Computed values

ScInGa2O6 in P-3m1, +2% biaxial strain in the (0001) plane, other dimensions held; GGA-PBEsol; mean nearest-neighbor separation 2.005 Å; min. O–1NN distance 1.950 Å; largest O–ligand distance in the first coordination shell 2.217 Å
ordered AlP$_{0.5}$As$_{0.5}$ in P-4m2, shear strain of +1.5% between the [100] and [001] directions; GGA-PBE; mean nearest-neighbor separation 2.412 Å; min. As–1NN distance 2.455 Å; largest As–ligand distance in the first coordination shell 2.470 Å
Ti$_2$Ni$_2$AlP in R3m, fixed Ti$_2$Pt$_2$AlP cell; GGA-PBE; mean nearest-neighbor separation 2.524 Å; average of the 8 shortest interatomic distances from the Ni site 2.570 Å
Pb$_2$AlNbO$_6$ in Pmm2, +1.5% (001) biaxial strain, out-of-plane dimension fixed; DFT-LDA; mean nearest-neighbor separation 2.043 Å; min. Al–1NN distance 1.926 Å; largest Al–ligand distance in the first coordination shell 2.007 Å
Sb$_2$B$_3$N$_5$ in R3m, fixed In$_2$B$_3$N$_5$ cell; GGA-PBEsol; mean nearest-neighbor separation 1.687 Å; average of the 4 shortest interatomic distances from the Sb site 2.124 Å
Al$_4$As$_3$PO$_{16}$ in I-4, uniaxially strained by +3% along [001], zero transverse strain; GGA-PBE; mean nearest-neighbor separation 1.680 Å; min. Al–1NN distance 1.758 Å; largest Al–ligand distance in the first coordination shell 1.768 Å
LuScO$_3$ in R3m, uniaxially strained by +3% along [0001], zero transverse strain; GGA-PBEsol; mean nearest-neighbor separation 2.094 Å; min. O–1NN distance 2.012 Å; largest O–ligand distance in the first coordination shell 2.307 Å
Sc$_5$AlN$_6$ in P3m1, fixed In$_5$AlN$_6$ cell; GGA-PBEsol; mean nearest-neighbor separation 2.082 Å; average of the 4 shortest interatomic distances from the Sc site 2.136 Å
Li$_2$Pd$_2$PtSN$_8$ in C2/m, shear strain of +2.25% between the [010] and [001] directions; GGA-PBE; mean nearest-neighbor separation 1.898 Å; min. Pd–1NN distance 2.046 Å; largest Pd–ligand distance in the first coordination shell 2.093 Å
Sr$_2$MnCoO$_6$ in P4/mmm, shear strain of +5.4% between the [100] and [001] directions; GGA-PBE; mean nearest-neighbor separation 2.055 Å; min. Co–1NN distance 1.902 Å; largest Co–ligand distance in the first coordination shell 1.993 Å
ordered Si$_{0.5}$Ge$_{0.5}$ in R-3m, +1% (0001) biaxial strain, out-of-plane dimension fixed; GGA-PBEsol; mean nearest-neighbor separation 2.390 Å; min. Ge–1NN distance 2.425 Å; largest Ge–ligand distance in the first coordination shell 2.473 Å
GeTi$_3$O$_8$ in Pmmm, fixed GeSn$_3$O$_8$ cell; GGA-PBE; mean nearest-neighbor separation 2.031 Å; average of the 6 shortest interatomic distances from the Ti site 2.050 Å
ordered Si$_{2.5}$Ge$_{0.5}$N$_4$ in Cc, uniaxially strained by -2.4% along [100], zero transverse strain; r2SCAN meta-GGA; mean nearest-neighbor separation 1.723 Å; min. N–1NN distance 1.708 Å; largest N–ligand distance in the first coordination shell 1.832 Å
CuFe$_5$Se$_6$ in P-3m1, uniaxially strained by -3% along [11-20], zero transverse strain; GGA-PBEsol; mean nearest-neighbor separation 2.405 Å; min. Cu–1NN distance 2.537 Å; largest Cu–ligand distance in the first coordination shell 2.643 Å
ordered CaCl$_{0.4}$Br$_{1.6}$ in P4/n, fixed Sr$_5$Cl$_2$Br$_8$ cell; GGA-PBEsol; mean nearest-neighbor separation 2.960 Å; average of the 8 shortest interatomic distances from the Ca site 3.115 Å
LaGa$_2$ in P6/mmm, fixed LaCu$_2$ cell; GGA-PBEsol; mean nearest-neighbor separation 2.680 Å; average of the 3 shortest interatomic distances from the Ga site 2.471 Å
MoS$_2$, sheet, -1% equibiaxial in-plane strain; GGA-PBE; mean nearest-neighbor separation 2.413 Å; distance between the outermost atomic planes 3.482 Å; min. Mo–1NN distance 2.386 Å; largest Mo–ligand distance in the first coordination shell 2.753 Å
InN in F-43m, -3% (001) biaxial strain, out-of-plane dimension fixed; GGA-PBEsol; mean nearest-neighbor separation 2.113 Å; min. In–1NN distance 2.113 Å; largest In–ligand distance in the first coordination shell 2.113 Å
La4Y2O9 in C2/m, -2.25% biaxial strain in the (100) plane, other dimensions held; r2SCAN meta-GGA; mean nearest-neighbor separation 2.299 Å; min. La–1NN distance 2.300 Å; largest La–ligand distance in the first coordination shell 2.828 Å
Fe2IrAl in P4/mmm, on the lattice of Fe2CoAl; GGA-PBEsol; mean nearest-neighbor separation 2.434 Å; average of the 12 shortest interatomic distances from the Ir site 2.581 Å
AgCuSe in P4/nmm, +1.5% uniaxial strain along [110], other dimensions held; GGA-PBEsol; mean nearest-neighbor separation 2.620 Å; min. Ag–1NN distance 2.704 Å; largest Ag–ligand distance in the first coordination shell 2.933 Å
MnNiTi2O6 in R3, strained +3.38% in shear between [11-20] and [0001]; GGA-PBE; mean nearest-neighbor separation 1.920 Å; min. Ni–1NN distance 2.055 Å; largest Ni–ligand distance in the first coordination shell 2.169 Å
ordered In0.5Ga0.5AlSe3 in Pm, strained +4.5% in shear between [001] and [010]; GGA-PBEsol; mean nearest-neighbor separation 2.398 Å; min. Se–1NN distance 2.327 Å; largest Se–ligand distance in the first coordination shell 2.628 Å
orthorhombic CaTiO3 in Pnma, +2% biaxial strain in the (001) plane, other dimensions held; r2SCAN meta-GGA; mean nearest-neighbor separation 2.059 Å; min. Ti–1NN distance 1.975 Å; largest Ti–ligand distance in the first coordination shell 1.989 Å